DFT results

Crystal	Symmetry	Functional	L* value	Color coordinate a*	Colour coordinate b*	CIELAB chroma
Ca₂Ni₂Ir	C2/c, No. 15	DFT (r2SCAN)	76	1	2	3